Computed values

Ag2B2TeS2Se (C2), +3.6% biaxial strain in the (001) plane by DFT-PBEsol => energy relative to the unstrained cell 14.20 meV/atom, mean in-plane stress, positive in tension 3.333 GPa
InSbSe3 (Cmc21), +1.5% uniaxial strain along [100] by DFT (LDA) => energy relative to the unstrained cell 1.240 meV/atom, uniaxial stress, positive in tension 1.029 GPa
LaSc3S4 (Pm-3m), +1.5% biaxial strain in the (001) plane, other dimensions held by MACE-MPA-0 (machine-learned potential) => energy relative to the unstrained cell 5.977 meV/atom, mean in-plane stress, positive in tension 3.016 GPa
wurtzite GaN, +2% biaxial strain in the (11-20) plane by DFT (LDA) => energy relative to the unstrained cell 11.20 meV/atom, mean in-plane stress, positive in tension 7.856 GPa
CdBeZn2S4 (P3m1), +6.75% shear strain between [1-100] and [0001] by DFT-PBEsol => energy relative to the unstrained cell 6.874 meV/atom, shear stress 1.690 GPa
zinc-blende BeSe (F-43m), -0.8% biaxial strain in the (110) plane by GFN1-xTB (tight binding) => energy relative to the unstrained cell 1.471 meV/atom, mean in-plane stress, positive in tension -1.768 GPa
zinc-blende BeTe, +0.5% biaxial strain in the (111) plane by DFT-r2SCAN => energy relative to the unstrained cell 0.497 meV/atom, mean in-plane stress, positive in tension 0.712 GPa
InAl3P3Sb (Pmm2), -3% biaxial strain in the (001) plane by DFT (LDA) => energy relative to the unstrained cell 14.76 meV/atom, mean in-plane stress, positive in tension -3.534 GPa
half-Heusler TiIrSb (F-43m), +2.4% uniaxial strain along [110] by AM05 => energy relative to the unstrained cell 6.287 meV/atom, uniaxial stress, positive in tension 4.539 GPa
B2 FeSi, +1% biaxial strain in the (110) plane by TPSS => energy relative to the unstrained cell 2.747 meV/atom, mean in-plane stress, positive in tension 4.253 GPa
In2GaP3 (I-4m2), -2.25% biaxial strain in the (001) plane by PET-OMAD-S (machine-learned potential) => energy relative to the unstrained cell 7.329 meV/atom, mean in-plane stress, positive in tension -2.238 GPa
β-GaS (P63/mmc), +3.6% shear strain between [1-100] and [0001] by r2SCAN+D3(BJ) => energy relative to the unstrained cell 0.783 meV/atom, shear stress 0.311 GPa
beta-Cu2HgI4 (I-42m), +3% uniaxial strain along [001], other dimensions held by MACE-MPA-0+D3(BJ) (machine-learned potential) => energy relative to the unstrained cell 2.122 meV/atom, uniaxial stress, positive in tension 0.683 GPa
Ba4As2HBr (R-3m), -1.5% biaxial strain in the (0001) plane by SevenNet-0 (machine-learned potential) (remark: doubtful: it relaxed to a cell whose proportions differ from the given one's by over 8%) => energy relative to the unstrained cell 2.051 meV/atom, mean in-plane stress, positive in tension -0.622 GPa
Mg3BN3 (P4/mmm), -2% biaxial strain in the (001) plane by PET-OMat-S (machine-learned potential) => energy relative to the unstrained cell 7.050 meV/atom, mean in-plane stress, positive in tension -5.456 GPa
GaBNAs (P-6m2), -0.5% biaxial strain in the (0001) plane by PET-OMAD-S+D3(BJ) (machine-learned potential) => energy relative to the unstrained cell 1.257 meV/atom, mean in-plane stress, positive in tension -2.709 GPa